First-principles data

[binary-encounter-Bethe (BEB) theory on G0W0 levels//ωB97X-D3(BJ)] gaseous NtBu, name: tert-butylnitrene (remark: not checked against measurements): electron energy at the peak of the ionisation cross section = 76 eV
[PBEsol on r2SCAN geometries] substitutional magnesium on an ruthenium site in a-Ru70Ta30, averaged over sites (remark: the same calculation in r2SCAN missed its lab check; a learned potential made the glass; only 1 site gave a value; sites were chosen for an easy hop of the host's atom): Ea(vacancy hop) − Ea(Ru self-hop), from barrier difference minus vacancy binding = -0.84 eV
[DFT-HSE06] AlN, pair made of aluminum-site gallium and a vacancy on the nitrogen sublattice, charge 0, spin 1/2, about C1 symmetry, nucleus: Ga with 3 N at 1.97 to 2.00 Å, part of the defect and with the most spin (remark: the sign means little, as η is near 1): CQ(⁶⁹Ga) = 9.90 MHz, ηQ = 0.93
[DFT (LDA)] rutile TiO2 with 1 Ti replaced by In and 1 by V in a supercell of 16 formula units, lowest-energy config. found, stress = 0, SG Cm, ideal rutile axes, a ≤ b (remark: not checked against measurements; the cell is polar, so this may be a frozen ferroelectric's response; undoped rutile TiO2 comes out much too soft; includes local shifts around the defects): point-charge polarization with formal ionic charges = 12.3 μC/cm2